HISS run on V_O near the orthorhombic Hf₀.₅Zr₀.₅O₂(100)/amorphous SiO₂ interface, interface 1, 0.7 Å deep in orthorhombic Hf₀.₅Zr₀.₅O₂, 1 bonds to Hf and 1 to Zr (remark: one site in one model; shallow levels aren't counted) finished: lowest-formation-energy charge state at the VBM of orthorhombic Hf₀.₅Zr₀.₅O₂ = 2 e, stable charge state with the Fermi level at the CBM of orthorhombic Hf₀.₅Zr₀.₅O₂ = 0.00 e